Calculated properties

ScZr4N4 (I4/m), In substituting for Sc, 1 in 4; GGA-PBEsol; substitution energy 4.05 eV
Cr3Si (Pm-3n), Ta substituting for Cr, 1 in 24; r2SCAN+rVV10; substitution energy 0.40 eV
ZrCo2BSi (I4mm), Pd substituting for Co, 1 in 10; GGA-PBEsol; substitution energy 0.55 eV
In4P3Sb (Pmm2, #25), Fe dopant on an In site (next to 2 P and 2 Sb), 1 out of 16; DFT-LDA (remark: doubtful: it includes the strain energy of another functional's geometry); substitution energy 1.71 eV